| Formula | Symmetry | Case | experimental value | Theory | Remark | Result |
|---|---|---|---|---|---|---|
| rhombohedral La5As4P | R-3m, rhombohedral | - | - | SevenNet-l3i5 (machine-learned potential) | - | Hill-averaged shear modulus GH 33.09 GPa; VRH-averaged elastic modulus E 85.13 GPa; C11 107.9 GPa; C12 40.10 GPa; C13 51.18 GPa; C33 97.29 GPa |
| tetragonal SrCaNi8Sn4 | I422, tetragonal | under biaxial strain of +1.6% in the (110) plane | - | DFT-PBEsol | - | volume per atom 16.5 Å3/atom |
| HfZr2Ag | P4/mmm | +2% biaxial strain in the (110) plane, other dimensions held | - | PET-MAD-S 1.6 (machine-learned potential) | - | energy relative to the unstrained structure 9.983 meV per atom; average in-plane stress (σxx + σyy)/2 (tensile > 0) 3.631 GPa |
| rhombohedral SrSiF6 | R-3, rhombohedral | - | - | DFT (LDA) | - | volume per atom 11.7 Å3/atom |
| monoclinic TiNiAl6 | C2, monoclinic | - | - | DFT (LDA) | doubtful: it includes the strain energy of another functional's geometry | ΔE relative to the C2/m ordered structure (50% unlike pairs) -26.33 meV per atom |
| Y2NiZn | P4/mmm | - | - | DFT-HSE06 | - | elastic-constant Debye temperature TD 282.5 K |
| tetragonal Pb4HgSeTe4 | I4mm, tetragonal | - | - | DFT-r2SCAN | - | density of states N(E) averaged over approximately EF ± 0.2 eV 0.319 states/eV per atom |
| orthorhombic La4GePTe2 | Imma, orthorhombic | ordered Imma structure with 46% unlike-atom pairs | - | DFT-r2SCAN | - | volume per atom 31.9 Å3/atom |
| tetragonal GdPd2Si2 | I4/mmm, tetragonal | -3% uniaxial deformation along [001] | - | DFT-PBEsol | - | density of states N(E) averaged over approximately EF ± 0.2 eV 0.496 states/eV per atom; spin polarization near the Fermi level -12.72 %; largest local spin magnetic moment μ_spin 7.008 μB; energy relative to the unstrained structure 5.942 meV per atom; σ_uniaxial (tensile > 0) -3.518 GPa |
| cubic Co4P6N12O | I-43m, cubic | - | - | DFT-HSE06 | not the ground state | net spin moment 0.52 μB/atom |
| tetragonal Y2TaNbSn2 | P-4m2, tetragonal | under +4.5% shear between [110] and [001] | - | HISS | - | calculated band gap 0.00 eV |
| D022 VAl3 | I4/mmm | +2.4% shear strain between [100] and [001] | - | WC | - | density of states N(E) averaged over approximately EF ± 0.2 eV 0.250 states/eV per atom; Fermi velocity averaged over the Fermi surface 1.992 10⁵ m/s |
| SnTe | P63/mmc | - | SnTe (cubic, Fm-3m): formation enthalpy -61 kJ/mol, or -0.316 eV/atom | PBEsol+SOC | doubtful: it includes the strain energy of another functional's geometry | ΔHf -0.22 eV atom⁻¹ |
| rhombohedral LaLuRu2O6 | R3, rhombohedral | - | - | SevenNet-0 (machine-learned potential) | doubtful: it relaxed to a cell whose proportions differ from the given one's by over 8% | bulk modulus K 116 GPa |
| trigonal Hf2TiW3C2 | P3m1, trigonal | under biaxial strain of +2.25% in the (0001) plane | - | DFT-r2SCAN | - | volume per atom 15.3 Å3/atom |
| tetragonal Ti3Cu4 | I4/mmm, tetragonal | -0.75% uniaxial deformation along [110] | - | DFT-PBEsol | - | ⟨ε⊥⟩ 0.186 % |
| cubic Hf4NiPd7Pb4 | P-43m, cubic | - | - | MACE-MPA-0 (machine-learned potential) | - | ΔHf -0.43 eV atom⁻¹ |
| tetragonal CsNaPo | P4/nmm, tetragonal | - | - | mBEEF | - | absorption edge at α = 10 μm⁻¹ 3.071 eV; R(589 nm) 18.06 %; refractive index at 589 nm 2.476; absorption index k at 589 nm 0.066; refractive index at 193 nm 1.119; absorption index k at 193 nm 1.321 |
| monoclinic Ga5Al3N6As2 | Cm, monoclinic | - | - | PET-OMat-S (machine-learned potential) | - | Hill-averaged shear modulus GH 66.35 GPa; VRH-averaged elastic modulus E 169.7 GPa; Poisson's ratio from the Hill-averaged bulk and shear moduli 0.279; HV (empirical estimate) 10.02 GPa; polycrystalline longitudinal sound velocity 6.573 km/s; shear sound speed (polycrystalline) 3.641 km/s |
| Ca4Zr3O10 | I4/mmm | at 4 GPa | - | rigid-ion Morse (force field) | - | volume per atom 13.9 Å3/atom |
| orthorhombic SrCo2O3 | Cmmm, orthorhombic | - | - | DFT-HSE06 | doubtful | largest local spin magnetic moment μ_spin 0.935 μB |
| rhombohedral NaScBi2O6 | R3, rhombohedral | - | - | SevenNet-0 (machine-learned potential) | - | Hill-averaged shear modulus GH 37.95 GPa; VRH-averaged elastic modulus E 99.13 GPa; C11 152.5 GPa; C12 73.19 GPa; C13 56.91 GPa; C33 106.0 GPa |
| CaCuCl6 | R-3 | - | - | vdW-DF-C09 | doubtful: it includes the strain energy of another functional's geometry | ΔHf -1.21 eV atom⁻¹ |
| C4H10Br2CuN10 | P-1 | at 8 GPa | - | r2SCAN+rVV10 | - | hole eff. mass (directional harmonic avg.) 2.685 mₑ; largest local spin magnetic moment μ_spin 0.593 μB |
| tetragonal CuIn2BiSe2 | I-4m2, tetragonal | - | - | PET-MAD-S 1.6 (machine-learned potential) | - | Hill-averaged shear modulus GH 18.74 GPa; VRH-averaged elastic modulus E 49.86 GPa; C11 80.46 GPa; C12 29.79 GPa; C13 40.60 GPa; C33 59.87 GPa |
| tetragonal CuAl8 | I4/mmm, tetragonal | - | - | DFT-HSE06 | - | calculated band gap 0.00 eV |
| hexagonal MgZrPd2 | P63/mmc, hexagonal | - | - | EAM (force field) | doubtful: it relaxed to a cell whose proportions differ from the given one's by over 8% | volume per atom 19.1 Å3/atom |
| trigonal VPt2S6 | P-3m1, trigonal | pressurized to 8 GPa | - | rev-vdW-DF2 | - | volume per atom 16.1 Å3/atom |
| Nb6InGa | Pm-3 | +1.2% uniaxial strain along [111] | - | DFT-PBEsol | - | volume per atom 17.5 Å3/atom |
| rhombohedral ZrOI2 | R3m, rhombohedral | - | - | rev-vdW-DF2 | - | Hill-averaged shear modulus GH 20.83 GPa; VRH-averaged elastic modulus E 54.22 GPa; C11 150.9 GPa; C12 72.94 GPa; C13 9.91 GPa |
| hexagonal MnTiZr6 | P-6m2, hexagonal | - | - | DFT-r2SCAN | - | D_calc 6.212 g/cm^3; nearest-neighbor distance averaged over all atoms 3.060 angstrom; lattice parameter a 6.336 angstrom; cell length c 4.998 angstrom; average nearest-neighbor distance at the 12-coordinate Mn site 3.117 angstrom |
| cubic LiAg2 | Fd-3m, cubic | - | - | HSE03 | - | calculated band gap 0.00 eV |